Calculated properties

| compound | system | theory | remark | ε(0/-1) − E_VBM (orthorhombic HfO2) [eV] |
|---|---|---|---|---|
| an O vacancy with added N near the interface of orthorhombic HfO2(100) on amorphous SiO2 | 0.3 Å into the orthorhombic HfO2 from interface 1 | DFT (r2SCAN) | one site in one model; a metastable level in HSE06; the same calculation in HSE06 missed its lab check | 1.45 |